First-principles data

Formula; Space group; Case; Method; Remark; Result
bilayer of H-WSTe (S-W-Te from the bottom) on WSe2 midway between AbA BaB and AbA CbC stacking; -; stacking notation starts at the bottom, capitals mark anions, common in-plane lattice imposed on the layers; LDA; not checked against measurements; "energy relative to AbA BaB stacking 25.21 meV per unit cell; interlayer spacing between the facing atomic planes 3.118 Å; electrostatic potential step (vacuum above minus below) 1298.3 mV"
cyclic adsorbate cyclo[C(CHCH₃)CHCHCHCH] on a Ni(111) slab; -; -; rev-vdW-DF2; this method missed its lab check; "adsorption energy (negative if bound) -2.83 eV; formation energy (against CH4(g) and H2(g)) 5.45 eV"
the gas-phase reaction HfCp2Cl2 + SiH3NHSiH3 → Hf(N(SiH3)2)Cp2Cl + HCl; -; "second reactant: a molecular model of an imide bridge; surface modeled: silicon nitride"; ωB97X-D3(BJ); -; "reaction entropy at 298 K and 1 bar -49.6 J/(mol K); zero-point contribution to the reaction enthalpy -9.1 kJ/mol"
Mo(cyclo[CCHCHCHCHCH])(CO)3 adsorbed on Mo(110) precovered with 11.4 O per nm²; -; slab area 1.75 × 10⁻¹⁴ cm² per cell; RPBE//rev-vdW-DF2; "the same calculation in rev-vdW-DF2 missed its lab check on clean surfaces; the layer has a lower arrangement that the search missed"; "formation energy (against Mo(s), CH4(g), H2O(g) and H2(g)) 14.75 eV; change in adsorption energy from the clean surface (positive if weaker) 3.59 eV"
bulk SiGe (F-43m) in which 3.7% of the germanium sites are occupied by bismuth (impurity density 8.7×10²⁰ cm⁻³); -; atomically ordered alloy, neutral dopants on a regular lattice, r2SCAN cell of the dopant-free crystal, SOC off; LAK on r²SCAN geometries; the same calculation in HSE06 missed its lab check; calculated change in the band gap on doping (between the host-like band edges) -0.066 eV
Fe(CO) + Cl⁺ + 2e⁻ channel in the electron ionization of gas-phase FeCl(CO); -; -; r²SCAN-D4//ωB97X-D3(BJ); "not checked against measurements; a ground state's spin is unsure"; thermochemical threshold energy at 0 K 17.89 eV
wz-AlN:Mg,Zr with 16.7% Mg and 16.7% Zr as percentages of all cation sites; -; no applied stress, one SQS realization with cell contents Al₃₂Mg₈Zr₈N₄₈; HSE06 on r²SCAN+rVV10 geometries; this method missed its lab check; calculated band gap (counting any defect levels) 3.16 eV
c-Si; -; vacancy-assisted diffusion of substitutional bismuth on silicon sites, path: the lowest for long-range travel, charge -1; r2SCAN; "a change of spin could lower the barrier; this method missed its lab check"; "lowest principal value of the saddle's elastic dipole less the ground state's orientation average (positive if it expands the crystal) -14.1 eV; middle principal value of the saddle's elastic dipole less the ground state's orientation average (positive if it expands the crystal) -6.2 eV; highest principal value of the saddle's elastic dipole less the ground state's orientation average (positive if it expands the crystal) 1.6 eV"
cubic C; Fd3̄m, cubic; [210] tensile deformation with full transverse and shear relaxation; RPBE; "not checked against measurements; in r2SCAN an instability sets in before the peak"; engineering tensile strain at the peak stress 22.5 %
Rh; Fm-3m; Br on Rh's site; RPBE + defect scattering theory; -; residual resistivity in the dilute limit 4.39 μΩ cm per at.%
Al/Rh-terminated RhAl(110) with one Al atom 4.3 Å below the surface replaced by Ga; -; -; RPBE on rescaled rev-vdW-DF2 geometries; the same calculation in rev-vdW-DF2 missed its lab check on pure metals; substitution energy (Ga taken from gaseous GaH3 minus 3/2 H2, Al returned to solid Al) -0.30 eV
non-crystalline In–Ga–Zn oxide with [In]:[Ga]:[Zn] = 4:2:3; -; "In atom (bonded to 5 O; 3.77 Å from the defect) at an O vacancy holding two H (charge +2; as one H on metal and a hydroxyl; the missing O was bonded to 3 In; nearest metals In at 2.1 Å, In at 2.5 Å, Zn at 2.8 Å, In at 2.9 Å and Zn at 3.4 Å)"; r2SCAN; "not checked against measurements; a learned potential made the glass; without the cell's charged background, about 0.2 eV higher per unit of positive charge; with the core hole its sign may differ"; "initial-state In 1s binding-energy shift (relative to its element's mean in the defect-free film) 0.34 eV; initial-state In 1s binding-energy shift (relative to the same atom without the defect) 0.20 eV"